LaMgCuSi2 [I-4m2, No. 119] by r2SCAN -> imaginary dielectric function ε2 (interband only) at 3 eV 16, imaginary dielectric function ε2 (interband only) at 5 eV 7.8
YPd2In2 [P4/nmm] by r2SCAN -> imaginary dielectric function ε2 (interband only) at 3 eV 10, imaginary dielectric function ε2 (interband only) at 5 eV 5.2
Ho2Al3Ge4 [Cmce, No. 64] by r2SCAN -> imaginary dielectric function ε2 (interband only) at 0.5 eV 47, imaginary dielectric function ε2 (interband only) at 0.75 eV 37, imaginary dielectric function ε2 (interband only) at 1 eV 42, imaginary dielectric function ε2 (interband only) at 1.25 eV 44, imaginary dielectric function ε2 (interband only) at 1.5 eV 43, imaginary dielectric function ε2 (interband only) at 2 eV 35
La5P4Te [Immm, No. 71] by r2SCAN+rVV10 -> imaginary dielectric function ε2 (interband only) at 3 eV 7.7, imaginary dielectric function ε2 (interband only) at 5 eV 7.5